{"formula": "SnSc₄CsO₂Te₂", "sg": "P4/mmm, No. 123", "xc": "r²SCAN", "net spin moment [μB per atom]": 0.00}
{"formula": "Mo₃VCuS₈", "sg": "P2₁/c, No. 14", "xc": "r²SCAN", "average volume per atom [Å3/atom]": 17.7}
{"formula": "Ca₂LiIBr₂ClF", "sg": "P2₁/m, No. 11", "xc": "HSE", "calculated Eg (direct) [eV]": 4.49}
{"formula": "Cu2MgSiTe4", "sg": "Pmn21", "xc": "r2SCAN+rVV10", "formation energy from the elements [eV per atom]": -0.31}
{"formula": "Cu3Ge2Nb2O12", "sg": "Pn-3", "xc": "r2SCANh", "calculated Eg (direct) [eV]": 2.99, "calculated band gap with SOC [eV]": 2.99, "calculated density [g/cm3]": 6.06, "energy relative to competing phases [meV/atom]": 29}
{"formula": "IrSc₂Cu₃O₆", "sg": "C2/m, No. 12", "xc": "r2SCAN+U", "net spin moment [μB per atom]": 0.00}
{"formula": "K₃Yb₂P₃O₁₂", "sg": "Ia3̄d, No. 230", "xc": "r²SCAN", "elastic shear modulus [GPa]": 51, "tensile modulus [GPa]": 130}
{"formula": "Ni₃B", "sg": "Pnma, No. 62", "xc": "r²SCAN", "calculated density [g/cm3]": 8.48, "energy relative to competing phases [meV/atom]": -13, "cohesive energy [eV per atom]": 5.28, "D(EF) [per eV per atom]": 0.65, "measured": "density = 8.17 g/cm³ (298 K)"}
{"formula": "SnMg₂Te₂I₂", "sg": "R3̄m, No. 166", "xc": "G0W0 with spin-orbit coupling", "calculated band gap [eV]": 1.42}
{"formula": "TaSb₃O₈", "sg": "Pc, No. 7", "xc": "G0W0 with spin-orbit coupling", "calculated band gap [eV]": 4.07}
{"formula": "TiCu₂O₃", "sg": "Cm, No. 8", "xc": "r²SCAN", "calculated density [g/cm3]": 5.32, "energy relative to competing phases [meV/atom]": 39, "cohesive energy [eV per atom]": 5.38}
{"formula": "CrGeTe₃", "sg": "R3̄, No. 148", "xc": "r2SCAN+rVV10", "elastic shear modulus [GPa]": 19, "tensile modulus [GPa]": 47}